Calculated properties

* TaCu3Po4 in No. 215: r2SCAN net magnetization 0.00 μB/atom
* PtSi2S6 in No. 162: r²SCAN+rVV10 net magnetization 0.00 μB/atom